compound & system & theory & remark & upper bound on log10(k$_∞$/cm³ molecule⁻¹ s⁻¹) at 100 °C & upper bound on log10(k$_∞$/cm³ molecule⁻¹ s⁻¹) at 200 °C & upper bound on log10(k$_∞$/cm³ molecule⁻¹ s⁻¹) at 300 °C & upper bound on log10(k$_∞$/cm³ molecule⁻¹ s⁻¹) at 400 °C \\
\hline
Rh(Me-amd)(CO) + SiH$_4$ → RhH(Me-amd)(SiH$_3$)(CO) (oxidative addition, gas phase) & Me-amd: N,N'-dimethylacetamidinate & collision theory for hard spheres 5 Å across & not checked against measurements; no saddle was found, and the real rate may be far lower; may be far slower at low pressure & -9.4 & -9.3 & -9.3 & -9.3 \\
the gas-phase protolysis AlF3 + HN(CH3)2 → Al(N(CH3)2)F2 + HF & - & collision-limit rate theory on ωB97M-V//ωB97X-D3(BJ) & this method missed its lab check on rates; no saddle was found, and the real rate may be far lower; the pair may be trapped as a complex & -21.0 & -18.7 & -17.1 & -16.0 \\
bimolecular gas-phase exchange MoCl$_5$ + AlH(CH$_3$)$_2$ → MoHCl$_4$ + Al(CH$_3$)$_2$Cl & - & collision theory for hard spheres 5 Å across & not checked against measurements; no saddle was found, and the real rate may be far lower & -9.5 & -9.4 & -9.4 & -9.4 \\
gas-phase reaction CuCl + CH$_3$OH → Cu(CH$_3$O) + HCl & - & collision-limit rate theory on CCSD(T)//ωB97X-D3(BJ) & the same calculation in ωB97M-V missed its lab check on rates; no saddle was found, and the real rate may be far lower; the pair may be trapped as a complex & -27.0 & -23.3 & -20.8 & -19.0 \\
gas-phase insertion reaction of SiCl2 with AlCl3 giving Al(SiCl3)Cl2 & - & collision-limit rate theory on r²SCAN-D4//ωB97X-D3(BJ) & the same calculation in ωB97M-V missed its lab check on rates; no saddle was found, and the real rate may be far lower; may be far slower at low pressure & -9.5 & -9.5 & -9.4 & -9.4 \\
bimolecular gas-phase exchange Al(CH$_3$)$_2$Cl + BH$_3$ → AlH(CH$_3$)Cl + BH$_2$CH$_3$ & - & collision-limit rate theory on ωB97M-V//ωB97X-D3(BJ) & not checked against measurements; no saddle was found, and the real rate may be far lower; the pair may be trapped as a complex & -9.2 & -9.2 & -9.1 & -9.1 \\
gas-phase abstraction reaction of H atoms with BCl$_3$ to give BCl$_2$ and HCl & - & collision-limit rate theory on PW6B95-D3(BJ)//ωB97X-D3(BJ) & no saddle was found, and the real rate may be far lower & -15.7 & -13.8 & -12.5 & -11.7 \\
bimolecular gas-phase exchange CuCl + Al(CH$_3$)$_3$ → Cu(CH$_3$) + Al(CH$_3$)$_2$Cl & - & collision theory for hard spheres 5 Å across & not checked against measurements; no saddle was found, and the real rate may be far lower; the pair may be trapped as a complex & -9.5 & -9.4 & -9.4 & -9.3 \\
bimolecular gas-phase exchange Ga(CH$_3$)$_3$ + AlH$_3$ → GaH(CH$_3$)$_2$ + AlH$_2$(CH$_3$) & - & collision theory for hard spheres 5 Å across & not checked against measurements; no saddle was found, and the real rate may be far lower & -9.3 & -9.3 & -9.3 & -9.2 \\
bimolecular gas-phase exchange ZrCl$_4$ + BH$_3$ → ZrHCl$_3$ + BH$_2$Cl & - & collision-limit rate theory on ωB97M-V//ωB97X-D3(BJ) & not checked against measurements; no saddle was found, and the real rate may be far lower & -21.4 & -18.5 & -16.6 & -15.2 \\
the gas-phase oxidative addition Ir(acac) + HCl → IrH(acac)Cl & acac: acetylacetonate & collision theory for hard spheres 5 Å across & not checked against measurements; no saddle was found, and the real rate may be far lower; may be far slower at low pressure & -9.4 & -9.4 & -9.3 & -9.3 \\
bimolecular gas-phase exchange Ni(CH$_2$CHCH$_2$)$_2$ + Al(CH$_3$)$_3$ → Ni(CH$_2$CHCH$_2$)(CH$_3$) + Al(CH$_2$CHCH$_2$)(CH$_3$)$_2$ & - & collision-limit rate theory on CCSD(T)//ωB97X-D3(BJ) & not checked against measurements; no saddle was found, and the real rate may be far lower; a large T1 diagnostic; one step's saddle wasn't found in DFT & -29.3 & -24.6 & -21.6 & -19.4 \\
gas-phase abstraction Cu(iPr-amd) + Cl → Cu(CH3CH(CH2)NC(CH3)NCH(CH3)CH3) + HCl & iPr-amd: N,N'-diisopropylacetamidinate & collision theory for hard spheres 5 Å across & not checked against measurements; no saddle was found, and the real rate may be far lower; the pair may be trapped as a complex & -9.4 & -9.3 & -9.3 & -9.3 \\
bimolecular gas-phase exchange CuCl + BH$_3$ → CuH + BH$_2$Cl & - & collision-limit rate theory on PW6B95-D3(BJ)//ωB97X-D3(BJ) & not checked against measurements; no saddle was found, and the real rate may be far lower & -11.6 & -11.0 & -10.6 & -10.4 \\
metathesis reaction HfF4 + AlCl3 → HfClF3 + AlCl2F in the gas phase & - & collision-limit rate theory on r²SCAN-D4//ωB97X-D3(BJ) & not checked against measurements; no saddle was found, and the real rate may be far lower; the pair may be trapped as a complex & -9.6 & -9.6 & -9.6 & -9.5 \\
the gas-phase abstraction Ru(EtCp)(dmpd) + OH → Ru(cyclo[C(CHCH3)CHCHCHCH])(dmpd) + H2O & dmpd: 2,4-dimethylpentadienyl & collision theory for hard spheres 5 Å across & not checked against measurements; no saddle was found, and the real rate may be far lower & -9.3 & -9.2 & -9.2 & -9.1 \\
bimolecular gas-phase exchange TaF$_5$ + AlI$_3$ → TaF$_4$I + AlFI$_2$ & - & collision-limit rate theory on PBE0-D3(BJ)//ωB97X-D3(BJ) & not checked against measurements; no saddle was found, and the real rate may be far lower & -11.3 & -10.7 & -10.4 & -10.1 \\
bimolecular gas-phase exchange ZnCl$_2$ + BH$_3$ → ZnHCl + BH$_2$Cl & - & collision-limit rate theory on ωB97M-V//ωB97X-D3(BJ) & not checked against measurements; no saddle was found, and the real rate may be far lower & -9.9 & -9.6 & -9.5 & -9.4 \\
bimolecular gas-phase exchange Ta(CH$_3$)$_3$Cl$_2$ + BH$_3$ → TaH(CH$_3$)$_3$Cl + BH$_2$Cl & - & collision-limit rate theory on PW6B95-D3(BJ)//ωB97X-D3(BJ) & not checked against measurements; no saddle was found, and the real rate may be far lower & -19.8 & -17.2 & -15.5 & -14.3 \\
the gas-phase insertion Ga(CH3)3 + SiH2 → Ga(SiH2CH3)(CH3)2 & - & collision theory for hard spheres 5 Å across & not checked against measurements; no saddle was found, and the real rate may be far lower; may be far slower at low pressure & -9.3 & -9.3 & -9.3 & -9.2 \\
bimolecular gas-phase exchange HfF$_4$ + Al(CH$_3$)$_2$Cl → HfClF$_3$ + Al(CH$_3$)$_2$F & - & collision-limit rate theory on ωB97M-V//ωB97X-D3(BJ) & not checked against measurements; no saddle was found, and the real rate may be far lower; the pair may be trapped as a complex & -9.6 & -9.6 & -9.5 & -9.5 \\
the gas-phase protolysis Co(tmeda)Cl2 + CH3OH → Co(tmeda)(CH3O)Cl + HCl & tmeda: tetramethylethylenediamine & collision-limit rate theory on PW6B95-D3(BJ)//ωB97X-D3(BJ) & the same calculation in ωB97M-V missed its lab check on rates; no saddle was found, and the real rate may be far lower & -23.4 & -20.5 & -18.7 & -17.3 \\
gas-phase reaction CuCl + N$_2$H$_4$ → Cu(NH$_2$NH) + HCl & - & collision-limit rate theory on ωB97M-V//ωB97X-D3(BJ) & this method missed its lab check on rates; no saddle was found, and the real rate may be far lower; the pair may be trapped as a complex & -29.9 & -25.4 & -22.5 & -20.4 \\
gas-phase reaction CuCl + HCOOH → Cu(HCOO) + HCl & - & collision-limit rate theory on ωB97M-V//ωB97X-D3(BJ) & this method missed its lab check on rates; no saddle was found, and the real rate may be far lower; the pair may be trapped as a complex & -15.8 & -14.5 & -13.6 & -13.0 \\
the gas-phase insertion ScCl3 + SiCl2 → Sc(SiCl3)Cl2 & - & collision-limit rate theory on ωB97M-V//ωB97X-D3(BJ) & this method missed its lab check on rates; no saddle was found, and the real rate may be far lower; may be far slower at low pressure & -9.5 & -9.5 & -9.5 & -9.5 \\
formation of Cu(SiCl$_3$) from CuCl and SiCl$_2$ via gas-phase insertion & - & collision theory for hard spheres 5 Å across & not checked against measurements; no saddle was found, and the real rate may be far lower; may be far slower at low pressure & -9.5 & -9.5 & -9.4 & -9.4 \\
gas-phase reaction MoCl5 + Si(O)(OSiH3)2 → Mo(OSiCl(OSiH3)2)Cl4 & second reactant: a molecular model of a silanone, which is an Si=O; surface modeled: silica & collision theory for hard spheres 5 Å across & not checked against measurements; no saddle was found, and the real rate may be far lower & -9.6 & -9.6 & -9.5 & -9.5 \\
metathesis reaction WO2Cl2 + BH3 → WH(O)2Cl + BH2Cl in the gas phase & - & collision-limit rate theory on CCSD(T)//ωB97X-D3(BJ) & not checked against measurements; no saddle was found, and the real rate may be far lower & -12.3 & -11.4 & -10.8 & -10.4 \\
bimolecular gas-phase exchange InF$_3$ + Zn(C$_2$H$_5$)$_2$ → In(C$_2$H$_5$)F$_2$ + Zn(C$_2$H$_5$)F & - & collision theory for hard spheres 5 Å across & not checked against measurements; no saddle was found, and the real rate may be far lower; the pair may be trapped as a complex & -9.6 & -9.5 & -9.5 & -9.5 \\
gas-phase oxidative addition Rh(EtCp)(CO) + H2 → RhH2(EtCp)(CO) & - & collision theory for hard spheres 5 Å across & not checked against measurements; no saddle was found, and the real rate may be far lower; may be far slower at low pressure & -8.8 & -8.8 & -8.7 & -8.7 \\
gas-phase insertion Al(CH3CH(CH3)O)(CH3)2 + SiCl2 → Al(CH3CH(CH3)O)(SiCl2CH3)(CH3) & - & collision theory for hard spheres 5 Å across & not checked against measurements; no saddle was found, and the real rate may be far lower; may be far slower at low pressure & -9.5 & -9.5 & -9.4 & -9.4 \\
the gas-phase abstraction MoCl5 + SiCl3 → MoCl4 + SiCl4 & - & collision theory for hard spheres 5 Å across & not checked against measurements; no saddle was found, and the real rate may be far lower & -9.6 & -9.6 & -9.5 & -9.5 \\